Simulation summary

| formula | space group | theory | result |
|---|---|---|---|
| Hf5SeSn3 | P63/mcm, no. 193 | DFT (r2SCAN) | states at the Fermi level per eV per atom of its element (Hf 5d) 0.50; states at the Fermi level per eV per atom of its element (Sn 5s) 0.004; states at the Fermi level per eV per atom of its element (Sn 5p) 0.055; states at the Fermi level per eV per atom of its element (Se 4p) 0.039 |
| GaMg3Sn4Sr2 | P-4m2, no. 115 | DFT (r2SCAN) | states at the Fermi level per eV per atom of its element (Sr 4d) 0.11; states at the Fermi level per eV per atom of its element (Ga 4s) 0.21; states at the Fermi level per eV per atom of its element (Ga 4p) 0.13; states at the Fermi level per eV per atom of its element (Sn 5s) 0.051; states at the Fermi level per eV per atom of its element (Sn 5p) 0.27 |